Computed values

elementary step CH₃CH(CH₃)OH* → CH₃CH(CH₂)OH* + H* on EtCp-covered Ru(0001) (1.9 EtCp nm⁻²), cell cross-section 1.59 nm^2 | optB88-vdW//rev-vdW-DF2 (remark: the same calculation in rev-vdW-DF2 missed its lab check on clean surfaces' barriers; the clean surface's cell may differ in width) | energy of the transition state less that on the clean surface, both relative to the gas: 0.37 eV
the reaction Al(CH3)3* → Al(CH3)2* + CH3* on Al/Ni-terminated NiAl(110) precovered with 7.5 Cl per nm², 0.94 nm² cell | r²SCAN+rVV10//rev-vdW-DF2 (remark: the same calculation in rev-vdW-DF2 missed its lab check on clean surfaces' barriers; it binds differently on the clean surface) | energy of the transition state less that on the clean surface, both relative to the gas: 0.87 eV